Simulation summary

At the r2SCAN meta-GGA level, an O atom (bonded to 1 In, 1 Ga and 1 Zn; 3.91 Å from the defect) (the lower in shift of 2 such) at an O vacancy (charge +2; the missing O was bonded to 2 In and 1 Zn; nearest metals In at 2.2 Å, Zn at 2.5 Å, Ga at 2.9 Å, In at 3.4 Å and Zn at 3.5 Å) in InGaZnO4 (amorphous, quench rate = 3 K/ps) (remark: not checked against measurements; a learned potential made the glass; without the cell's charged background, about 0.2 eV higher per unit of positive charge; with the core hole its sign may differ) shows an initial-state ΔBE(O 1s) vs. the O mean in the defect-free film of -0.18 eV and an initial-state oxygen 1s core-electron binding energy minus that of the same atom without the defect of 0.15 eV. According to r2SCAN+rVV10, an inhibitor layer of imidazole (bound by imidazole → C3H3N2* + H*, opening a bond of the surface) on amorphous Si3N4, surface groups: 4.3 NH2/nm² + 4.3 NH/nm² (1.16 nm² cell, 0.9 molecules per nm²) (remark: one patch of a glass that a learned potential made; sensitive to the site; the slab has a lower form; this layer may not form) has an average N-Si bond length to the surface of 1.79 Å, a mean Q_Bader of a molecule's largest adsorbed fragment of -0.85 e and a change in surface dipole moment per simulation cell from the uninhibited surface (positive when its positive end faces outward) of -0.53 e Å. According to PBEsol + Kubo-Greenwood, randomly placed N vacancies in Ta2N in P-3m1 (12.1 per 100 lattice sites, or 36% of the N sites, atoms at rest, averaged over directions) (remark: not checked against measurements; a cell changed shape, which a film might not allow) has a ρ_0 of 132 micro-ohm cm and a residual resistivity per unit defect concentration of 11 μΩ cm per % of sites. According to ωB97M-V without VV10//ωB97X-D3(BJ), gaseous NbO(NH2)3 (name: triamidooxoniobium) (remark: not checked against measurements; a structure keeps a stray imaginary mode) has a static isotropic electronic polarizability α_iso of 10.9 Å³. At the transition-state theory on HSE06-D3(BJ)//r2SCAN+rVV10 with a ωB97M-V cluster correction level, the reaction Si2H6(g) → Si2H5* + H* (dissociative adsorption) at the two atoms of one dimer (bare Si and bare Si) on otherwise Br-covered Si(001)-2×1 (2.36 nm² cell) (remark: r2SCAN+rVV10 missed its lab check on barriers) shows a log10 of the reaction rate per free site in s⁻¹ from the gas at 1 Torr and 400 °C of 4.0, a log10 of the reaction rate per free site in s⁻¹ from the gas at 1 Torr and 600 °C of 3.5, a log10 of the reaction rate per free site in s⁻¹ from the gas at 1 Torr and 800 °C of 3.2, a log10 of the reaction rate per free site in s⁻¹ from the gas at 1 Torr and 1000 °C of 3.0, a log10 of the rate constant in s⁻¹ from the adsorbed state at 400 °C of 10.3 and a log10 of the rate constant in s⁻¹ from the adsorbed state at 600 °C of 10.8. According to RPA@PBEsol//r2SCAN+rVV10, H2O adsorbed on Ge(100)-(2×1) with one OH and one H per dimer, all OH on the same side of the row (coverage 0.78 per nm², intact) (remark: not checked against measurements) has an E_ads (negative for stable adsorption) of -0.57 eV. According to HSE06 on r2SCAN+rVV10 geometries, antipolar orthorhombic (Pbca) ZrO2 with Ga on 12.5% of the cation sites and F on 6.25% of the anion sites (stress-free, one quasi-random Zr28Ga4O60F4 cell) (remark: not checked against measurements) has a computed band gap E_g (counting any defect levels) of 5.3 eV. At the GGA-PBEsol level, Ni_4 cluster on 1L-MoSe2 (lowest form found, unreacted with the surface) (remark: the same calculation in r2SCAN+rVV10 missed its lab check; rests on an intact structure that is metastable against reacting with the surface) shows an energy gain per atom on clustering of isolated adatoms (positive if clustering is favourable) of 0.06 eV, an adatom detachment energy (one atom, final state an isolated adatom) of 0.12 eV, a formation energy per metal atom (reference: bulk metal) of 1.80 eV, a binding energy per atom relative to free atoms (positive = bound) of 3.66 eV and an E_frag (2 + 2 atoms, fragments adsorbed) of 0.39 eV. At the HSE06 on r2SCAN+rVV10 geometries level, wurtzite Al0.75Sc0.25N doped with 8.33% B on the cation sites ((0001) film at -3% biaxial strain, one quasi-random Al32Sc12B4N48 cell) (remark: this method missed its lab check) shows a computed band gap E_g (counting any defect levels) of 3.6 eV. At the RPBE//rev-vdW-DF2 level, the loss of hydrogen from SiH3N(C(CH3)(NCH3))(CH3)* to form SiH2N(C(CH3)(NCH3))(CH3)* and H* on the Si-terminated (111) facet of CoSi2 (remark: the saddle is mainly another motion than the bond's breaking) shows a transition-state level on the energy profile, with the gas-phase reactant as zero of 0.84 eV. At the ωB97X-D3(BJ) level, gaseous HfBr(NMe2)3⁺ (doublet, cation of: bromotris(dimethylamido)hafnium) shows a vibrational zero-point energy of 6.691 eV. At the PBEsol on HSE06 geometries level, the W interstitial in 4H-SiC (4H polytype, charge +1, spin 1/2, about C3v symmetry, nucleus: Si with 4 C at 1.77 to 2.05 Å and 1 W at 2.21 Å, 2.21 Å from the atom with the most spin, mean of 3 alike) shows a ∫(ρ↑ − ρ↓) dV over the atom's Voronoi cell of 0.023 electrons. According to rev-vdW-DF2, clean NiSi(010) with adsorbed WCl6, face indexed in Pnma with b the shortest axis (coverage 0.89 per nm², intact) (remark: may include a relaxation of the slab itself; the thin slab distorts; the surface is metastable, as it has a lower form; at best metastable, as a reacted form is lower in r2SCAN+rVV10) has a closest bonding distance of adsorbate W to surface Si of 2.48 Å. At the DLPNO-CCSD(T)/CBS//B3LYP-D4 plus ωB97M-V/SMD solvation with no outer waters level, the complexation equilibrium VOF(OH)(H2O)3⁺ + HF = VOF2(H2O)3⁺ + H2O in aqueous medium (remark: not checked against measurements, and ωB97M-V/SMD's mean absolute error on binding constants is 8.1 log units) shows a base-10 logarithm of the equilibrium constant at 25 °C of 0.4. According to r2SCAN-D4/SMD//B3LYP-D4, the aqueous cleavage of the Si-O bond of Si(OH)3-OH by HF2⁻ with NH4⁺ (3 further explicit waters, etchant at 1 mol/L, its parts already together, associative path) (remark: this method missed its lab check) has a relative Gibbs energy of the pre-reactive complex (25 °C, separated reactants as zero) of 2.7 kJ/mol, a Gibbs free energy difference ΔG at 25 °C of transition state 1 (Si-F formation accompanied by H transfer) with respect to the sum of the isolated reactants of 40.8 kJ/mol, a Gibbs free energy of the first intermediate (adduct) relative to the separated reactants at 25 °C of 25.9 kJ/mol, a Gibbs free energy change from the separated reactants to the second intermediate, an adduct, at 25 °C of 20.9 kJ/mol, a TS3 free energy vs. free reactants (Si-O bond rupture, 25 °C) of 22.3 kJ/mol and a product-complex free energy at 25 °C, referenced to the free reactants of -7.8 kJ/mol. According to RPBE, an isolated Cu adatom on Pd(110) (remark: the same calculation in r2SCAN+rVV10 missed its lab check on metal adatoms; the slab's magnetism may be an artefact) has an E_ads (vs. isolated atom, negative = bound) of -2.991 eV. At the HSE06 hybrid DFT level, a H–Si defect pair (H(i)–Si(Al)) in theta-Al2O3 in C2/m (in its lowest form at each charge) (remark: not checked against measurements) shows a P_min (q = 0), lowest principal value of the elastic dipole tensor P_ij (P > 0 for expansion) of -4.4 eV, a middle principal value of the elastic dipole tensor P_ij at q = 0 (positive = expands the crystal) of 2.8 eV and a largest principal value of the elastic dipole tensor in charge state 0 (positive for lattice expansion) of 5.5 eV. At the BEEF-vdW on rescaled rev-vdW-DF2 geometries level, the P_Rh defect 2.2 Å below the Rh(111) surface (remark: the same calculation in rev-vdW-DF2 missed its lab check on pure metals) shows an E_subst for P replacing Rh, with μ(P) = E(PH3, gas) − (3/2)E(H2, gas) and μ(Rh) = E(solid Rh) per atom of -0.55 eV and a solute segregation energy (zero at the corresponding site 4.3 Å deep, negative where this site is more stable) of -0.33 eV. At the r2SCAN on HSE06 geometries level, the Ti interstitial in wurtzite GaN in P63mc (charge +1, spin 3/2, about C3v symmetry, nucleus: Ti with 6 N at 2.18 to 2.38 Å and 6 Ga at 2.34 to 2.56 Å, part of the defect and with the most spin) (remark: transition-metal guests' couplings missed their lab check; the ground state is unsure; the orbital term is left out, and may be large; in a test radical the isotropic part was over 25% off the all-electron value) shows an anisotropic HFCC b(⁴⁷Ti) in A∥ = A_iso + 2b of -0.15 MHz. At the transition-state theory on ωB97M-V//r2SCAN+rVV10 level, BCl3 adsorbed on amorphous HfO2 film surface with an areal OH density of 6.7/nm² (1.19 nm² cell) (remark: not checked against measurements; includes a surface proton's move; one patch of a glass that a learned potential made) shows a molecular desorption activation energy from the local Arrhenius slope at 250 °C of 2.16 eV, a log10 of the rate coefficient for molecular desorption in s⁻¹ at 150 °C of -8.4, a log10 of the rate coefficient for molecular desorption in s⁻¹ at 250 °C of -3.5, a log10 of the rate coefficient for molecular desorption in s⁻¹ at 350 °C of -0.2 and a log10 of the rate coefficient for molecular desorption in s⁻¹ at 450 °C of 2.2. According to HSE06 on r2SCAN geometries, an O atom (neighbours Ga at 1.89 Å (which has 5 O), Zn at 2.04 Å (4 O), Ga at 2.08 Å (5 O), In at 2.25 Å (5 O); H at 2.21 Å; 2.21 Å from the defect) at interstitial H (charge 0; as H on metal; nearest metals Zn at 1.8 Å, Zn at 2.1 Å, Ga at 2.4 Å, Zn at 2.4 Å and Zn at 2.9 Å) in In-Ga-Zn oxide (amorphous, 1:1:4 metal atomic ratio) (remark: a learned potential made the glass; this form is never the stable one in HSE06) has a l = 0 component of the spin population in the atom's PAW augmentation sphere of 0.004 electrons and an α minus β p-electron population in the atom's PAW sphere of 0.094 electrons. According to GGA-PBEsol, the band of the Hf-Cl stretch of Cl bonded to Hf (2 modes per cell) at the reacting site after the step O-HfCl3* + H2S → O-HfCl2(SH)* + HCl (earlier: HfCl4 binds at O-H and loses Cl as HCl) on α-cristobalite SiO2(101) slab bearing 4.9 single silanols (≡Si-OH) per square nanometer of surface (1.6 nm² cell) (remark: such values missed their lab check in r2SCAN+rVV10; the product may have lower forms; less sure, as it couples to atoms that were held) has an intensity-weighted mean harmonic frequency of 353 cm^-1. According to optB88-vdW//rev-vdW-DF2, the elementary step *C2H6 → 2 *CH3 on the Ru/Si-terminated (110) facet of CsCl-structured RuSi (remark: the same calculation in rev-vdW-DF2 missed its lab check) has a reaction barrier measured from the adsorbed reactant of 2.65 eV and a transition-state level on the energy profile, with the gas-phase reactant as zero of 2.36 eV. According to r2SCAN meta-GGA, an O vacancy near the interface of SiO2 on the polar faces of GaN (4.4 Å into the amorphous SiO2 from interface 1, the Ga face, (0001), of GaN against SiO2, at a site bonded to 2 Si, Fermi level at the VBM of GaN, against O2 molecules) (remark: one site in one model; a nearby site is lower; a lower state of another sort isn't counted; not checked against measurements) has a formation energy, charge state +1 of 5.03 eV.